Simulation summary

reaction Rh(acac)(CO)2(g) + 1/2 SiH4(g) → Rh(s) + 1/2 SiH3OC(CH3)(CHC(CH3)(O))(g) + 2 CHCOH(g) + 1/2 CO2(g), acac: acetylacetonate / ωB97M-V with measured sublimation enthalpies (remark: this method missed its lab check) / ΔH_r at 298 K 4.06 eV
interstitial O at the metastable form of the coincidence interface of Al-terminated θ-CuAl2(001) with N-terminated WC-type TaN(0001), solute coverage 1 atom per 1.08 nm², 3:15 coincidence cell, 15° rotation, TaN strained 0.1% and -3.7% / r²SCAN (remark: this method missed its lab check; an idealized interface, with no sites tried inside the TaN; the clean interface may be only metastable; a lower structure may exist; the fracture surfaces are metastable; the host has moments that may be an artifact; the conductor would break within itself first) / ΔW_sep per solute atom (Rice-Wang), solute on the CuAl2 fracture surface, negative for embrittlement 0.20 eV / W_sep(segregated) − W_sep(clean) per unit area, solute on the CuAl2 fracture surface 0.03 J/m^2
bixbyite In2O3 (space group #206), Cu_i defect, charge state +1 / GGA-PBEsol / Cu–O interatomic distance (3 closest O neighbours) 2.15 Å / nearest-neighbor Cu–In distance 2.45 Å / distance from Cu to each of its 4th through 6th closest O neighbors 2.47 Å / Cu–In distance (2nd to 4th nearest In atoms) 2.61 Å
diamond-cubic Ge (space group #227), Ti_i defect, at the chemical-potential limit giving the lowest formation energy, Δμ(Ti) = -1.34 eV (elemental reference) / r²SCAN with HSE06 band edges (remark: an unsure finite-size correction; a lower state may be missing; not checked against measurements) / defect formation energy at the valence band maximum (q = +2) 2.63 eV / defect formation energy at the valence band maximum (q = +1) 2.73 eV / formation energy ΔE_f with the Fermi level at the center of the bandgap 3.11 eV
dehydrated a-SiO2 (strained, exposed Si sites, 1.4 free OH nm⁻²), Si atom (bonded to 3 H and N) of intact adsorbed SiH3(NiPr2), adsorbed at a surface density of 0.69 × 10¹⁴ per cm² / r²SCAN ΔSCF on r²SCAN+rVV10 geometries (remark: its lab check passed, but had no case like this; one small patch, and a learned potential made the glass; the surface is metastable, as it has a lower form; at best metastable, as a reacted form is lower) / Si 2p3/2 core-level binding energy (CLBE, from the surface's pre-adsorption vacuum level, aligned to one measured peak) 107.34 eV / Si 2p3/2 core-level shift with respect to the substrate line -1.48 eV / Si 2p3/2 initial-state shift vs. the substrate line -1.11 eV / screening component of the substrate-referenced silicon 2p3/2 binding-energy shift -0.37 eV
Al2 Ti1 (space group #65), Al_i defect, Al–Al dumbbell at Al site, axis close to ⟨100⟩, lattice setting a < b / RPBE + dilute-defect thermodynamics (remark: not checked against measurements) / Arrhenius formation energy at 300 °C at exact stoichiometry 3.60 eV / Arrhenius formation energy at 300 °C in Al-rich material (0.2 at.% excess Al) 3.24 eV / Arrhenius formation energy at 300 °C in Ti-rich material (0.2 at.% excess Ti) 3.96 eV
polar dissociation of an isolated WOCl2 molecule to WOCl⁺ and Cl⁻ by electron impact / CCSD(T)//ωB97X-D3(BJ) (remark: not checked against measurements; some of this molecule's thresholds have a large triples correction; a ground state's spin is unsure) / thermodynamic threshold (T = 0 K) 9.58 eV
the gas-phase protolysis AlF3 + HCOOH → Al(HCOO)F2 + HF / ωB97M-V//ωB97X-D3(BJ) (remark: this method missed its lab check on activation energies; the saddle lies below the separated products) / enthalpy of activation at 298 K (singlet pathway, from separated reactants) -49.8 kJ/mol
O vacancy with added H near the amorphous Al2O3/amorphous InGaZnO4 interface, 6.4 angstroms inside the InGaZnO4 (amorphous) from interface 1 / r²SCAN (remark: one site in one model; the defect moves or rebonds away from this site; a lower structure may be missing; the passivant doesn't stay bonded at the defect; includes a wider rearrangement of the stack; not checked against measurements) / passivation reaction energy referenced to H2 molecules, with the Fermi level at mid-gap of amorphous InGaZnO4 (negative = exothermic) -1.38 eV
reaction Ti(CH3CH(CH3)O)4(g) + 6 Al(CH3)2Cl(g) → Al3Ti(s) + 3 Al(CH3)Cl2(g) + 4 CH3CHCH2(g) + 4 CO(g) + 8 H2(g) + 5 CH3(g) / ωB97M(2) with measured sublimation enthalpies and rev-vdW-DF2's formation energy of the solid (remark: the same calculation in ωB97M-V missed its lab check) / ΔH_r at 298 K 20.59 eV
bare TiN(100) surface, reaction [C5H7O2]* + Ru(chd)(CO)3 → [C5H7O2]Ru(chd)(CO)2* + CO (Ru(chd)(CO)3 = tricarbonyl(1,3-cyclohexadiene)ruthenium) at a full inhibitor layer of acetylacetone (enol) (bound by Hacac → C5H7O2* + ½ H2; 3.4 per nm²), 10 Pa gas pressure, 1.78 nm² cell / transition-state theory on rev-vdW-DF2//r²SCAN+rVV10 (remark: not checked against measurements; a structure isn't fully relaxed; from a constrained structure, not a true saddle; its electronic state is in doubt; the final products' energy is unknown; with estimated vibrations) / common logarithm of the net per-site reaction rate in s⁻¹ at 150 °C, competition from other reactions ignored -66.7 / common logarithm of the net per-site reaction rate in s⁻¹ at 250 °C, competition from other reactions ignored -54.5 / common logarithm of the net per-site reaction rate in s⁻¹ at 350 °C, competition from other reactions ignored -46.2
pair of neutral Te and Ir atoms in vacuum, ΔE = E_pair − ΣE_atom, lowest electronic state identified / scalar-relativistic Hartree-Fock (remark: not checked against measurements) / potential energy of interaction with the atoms 0.9 Å apart 512.2 eV / potential energy of interaction with the atoms 1 Å apart 326.5 eV / potential energy of interaction with the atoms 1.1 Å apart 211.2 eV